Computed values

Crystal	Space group	Functional	Result
RbHB2P2O9	P21/c, no. 14	r²SCAN	mean Bader charge (Rb) 0.92 e; mean Bader charge (H) 0.68 e; mean Bader charge (B) 2.46 e; mean Bader charge (P) 3.90 e; mean Bader charge (O) -1.59 e
RhPd2Pt	P4/mmm, no. 123	r²SCAN	mean Bader charge (Rh) 0.17 e; mean Bader charge (Pd) 0.05 e; mean Bader charge (Pt) -0.27 e
FrCo3O6	C2/m	r²SCAN+U	mean Bader charge (Fr) 0.93 e; mean Bader charge (Co) 1.62 e; mean Bader charge (O) -0.96 e
ordered Rb0.5K0.5F	R-3m, no. 166	r²SCAN	mean Bader charge (Rb) 0.88 e; mean Bader charge (K) 0.88 e; mean Bader charge (F) -0.88 e
Pr3Si2O8Cl	C2/c	r²SCAN	mean Bader charge (Pr) 2.30 e; mean Bader charge (Si) 3.30 e; mean Bader charge (O) -1.59 e; mean Bader charge (Cl) -0.76 e
Yb2CdGe2	P4/mbm, no. 127	r²SCAN	mean Bader charge (Yb) 1.36 e; mean Bader charge (Cd) -0.34 e; mean Bader charge (Ge) -1.19 e
HfZr6In5	P2/m, no. 10	r²SCAN	mean Bader charge (Hf) 0.24 e; mean Bader charge (Zr) 0.78 e; mean Bader charge (In) -0.99 e
MgRh3B	P63/mmc, no. 194	r²SCAN	mean Bader charge (Mg) 1.61 e; mean Bader charge (Rh) -0.63 e; mean Bader charge (B) 0.29 e
Mg4RhPtGe2	P-6m2, no. 187	r²SCAN	mean Bader charge (Mg) 1.55 e; mean Bader charge (Rh) -2.62 e; mean Bader charge (Pt) -2.67 e; mean Bader charge (Ge) -0.46 e
Cu2Co3O8	P-1	r²SCAN+U	mean Bader charge (Cu) 1.40 e; mean Bader charge (Co) 1.57 e; mean Bader charge (O) -0.94 e
Ti4Nb2C3As3	C2/c, no. 15	r²SCAN	mean Bader charge (Ti) 1.59 e; mean Bader charge (Nb) 1.53 e; mean Bader charge (C) -1.96 e; mean Bader charge (As) -1.18 e
CuAuSb2	Amm2	r²SCAN	mean Bader charge (Cu) 0.07 e; mean Bader charge (Au) -0.66 e; mean Bader charge (Sb) 0.29 e